First-principles data

- Mg3SnTe4 (P2/c), 119Sn Mössbauer spectrum: r²SCAN+rVV10 Sn Mössbauer isomer shift with respect to CaSnO3 or SnO2 3.70 mm/s, nuclear quadrupole splitting of Sn -0.08 mm/s, principal EFG component Vzz at the Sn site 0.98 ×10²¹ V/m², quadrupole asymmetry parameter for tin 0.16
- Pd8In2Bi (C2/m): DFT-r2SCAN unscreened Drude plasma frequency ħω_p 5.05 eV, smallest principal Drude plasma energy ħω_p 4.77 eV, Q_LSP (−ε′/ε″) at 633 nm 0.41, solar energy absorption of an opaque layer 35 %, light transmittance τv of a 10 nm layer 30 %, spectral width of the hyperbolic regime 0.00 eV